{"formula": "Cd3In3Sc2", "sg": "Pmmm", "case": "elements: Cd and In", "xc": "DFT (r2SCAN)", "lowest Cd–In antisite pair formation energy [eV]": -0.03}